* Ga2BrCl (Amm2): rVV10 average volume per atom 28.0 Å^3/atom
* Mn2SnNi9 (P-3m1, #164): MACE-MPA-0 (machine-learned potential) average volume per atom 11.9 Å^3/atom
* Hg5S2SeTe2 (I-4m2, #119): r²SCAN average volume per atom 30.3 Å^3/atom
* Ag2CdGeSeTe3 (Cm), -1% uniaxial strain along [100]: vdW-DF-C09 average volume per atom 30.5 Å^3/atom